First-principles data

| Crystal | Symmetry | System | lab value | Theory | Remark | Result |
|---|---|---|---|---|---|---|
| Ge1 Mn1 Pr1(100) surface | P4/nmm, No. 129 | 4.0 Å slab | - | DFT-PBEsol | - | computed band gap 0.00 eV |
| Hg1 Mg1 S2(11-20) surface | R-3m, No. 166 | 7.9 Å slab | - | DFT (LDA) | - | ionisation energy 6.25 eV |
| MgV2Cl6 | C2/m | neutral Cl vacancy (next to 2 Mg and 1 V), 27-atom cell | - | rVV10 | not the ground state | net magnetic moment of the simulation cell (spin only) 19 Bohr magnetons; largest on-site spin moment 2.800 Bohr magnetons |
| Al1 As2 Ga3 N2 | Pm, No. 6 | v<sub>Al</sub>[0] center, 32-atom simulation cell | - | DFT (r2SCAN) | - | mean radial displacement of the defect's first coordination shell (positive outward) 0.669 Å; greatest distance moved by any host atom 0.708 Å |
| I1 Mg1 O6 Tl1(11-20) surface | P312, No. 149 | 5.2 Å slab | - | hybrid DFT (HSE06) | - | computed band gap 3.15 eV |
| CaHOF | Pmn21 | - | - | DFT (r2SCAN) | - | heat of formation -2.84 eV per atom |
| Cs1 Ga1 P1 | Immm, No. 71 | H<sub>i</sub>[0] center, supercell size: 30 atoms, reference: pure elements | - | hybrid DFT (HSE06) | doubtful: it includes the strain energy of another functional's geometry | defect formation energy 0.04 eV |
| Sc4NiCu3 | P4/mmm | neutral Ni-on-Cu antisite (site 2 of 2), 32-atom cell | - | DFT (r2SCAN) | - | density of electronic states g(E) within roughly 0.4 eV on either side of the Fermi level 0.700 states/eV per atom |
| MnSn2 | I4/mcm | - | ordered moment 2.33 μB (tetragonal, for Mn, 4.2 K) | hybrid DFT (HSE06) | - | density of electronic states g(E) within roughly 0.4 eV on either side of the Fermi level 0.449 states/eV per atom; spin polarisation in the vicinity of the Fermi level -20.26 %; largest on-site spin moment 4.286 Bohr magnetons |
| ScTlGeBr6 | P312 | (11-20) surface, 7.0 Å film | - | HISS+SOC | - | ionisation energy 7.58 eV |
| Ba1 In2 Y1 | P4/mmm, No. 123 | Y<sub>In</sub>[0] center, 32-atom simulation cell | - | DFT (r2SCAN) | - | mean radial displacement of the defect's first coordination shell (positive outward) 0.006 Å; greatest distance moved by any host atom 0.274 Å |
| CsCuAs | C2/m | - | - | r²SCAN+SOC | - | density of electronic states g(E) within roughly 0.2 eV on either side of the Fermi level 0.624 states/eV per atom |
| Mn2CuGe | P4/mmm | neutral Ge vacancy, 32-atom cell | - | DFT (r2SCAN) | doubtful | net magnetic moment of the simulation cell (spin only) 57.73 Bohr magnetons |
| Al5 Co4 Nb1 | P4/mmm, No. 123 | - | - | MS1 | doubtful: it includes the strain energy of another functional's geometry | heat of formation -0.60 eV per atom |
| Cu2 Ga2 S1 Te3 | C2, No. 5 | - | - | hybrid DFT (HSE06) | - | onset energy of strong light absorption (abs. coeff. 10/μm) 2.247 eV; R(589 nm) 33.43 %; index of refraction at 589 nm 3.715; imaginary refractive index (589 nm) 0.303; index of refraction at 193 nm 2.121; imaginary refractive index (193 nm) 2.185 |
| Al5 Ba4 Ga1 Sr1 | P-6m2, No. 187 | v<sub>Al</sub>[0] center (6-fold site), supercell size: 33 atoms, reference: pure elements | - | hybrid DFT (HSE06) | doubtful: it includes the strain energy of another functional's geometry | defect formation energy 1.48 eV |
| Co1 Ga1 Sc2 | P4/mmm, No. 123 | Rh<sub>Co</sub> center, substituted fraction x = 1/8 | - | hybrid DFT (HSE06) | doubtful | substitution energy -1.25 eV |
| Fe2AgS3 | Cmce | - | - | r²SCAN+rVV10 | - | density of electronic states g(E) within roughly 0.4 eV on either side of the Fermi level 0.698 states/eV per atom |
| Al1 Ca1 Pt1 | - | (100) slab, around 7 angstroms thick, outermost aluminum swapped out for tin | - | HISS+SOC | doubtful | vacuum work function 4.13 eV |
| Cu1 Mg3 Rh1 Y3 Zn1 | P3, No. 143 | Rh<sub>Mg</sub>[0] center, supercell size: 27 atoms, reference: pure elements | - | MACE-MPA-0 (machine-learned potential) | - | defect formation energy -0.54 eV |
| Li1 S1 Sb1 | P2<sub>1</sub>/m, No. 11 | - | - | DFT-PBEsol | - | lowest optical-branch frequency at the BZ center (negative for an imaginary mode) 40.51 1/cm |
| Al5 Co1 Cu3(100) surface | I-4m2, No. 119 | 6.0 Å slab | - | DFT-PBEsol | - | average nearest-neighbor distance 2.399 Å; z<sub>max</sub> − z<sub>min</sub> of the slab's atomic positions 5.097 Å; minimum nearest-neighbour distance 2.216 Å |
| Y3NiAl3Ge2 | P31m | neutral Ge-on-Al antisite, 27-atom cell, from the pure elements | - | MACE-MPA-0 (machine-learned potential) | - | defect formation energy 0.24 eV |
| Ru2CuO6 | P42/mnm | neutral Cu vacancy, 36-atom cell | - | GAM | - | density of electronic states g(E) within roughly 0.4 eV on either side of the Fermi level 0.604 states/eV per atom |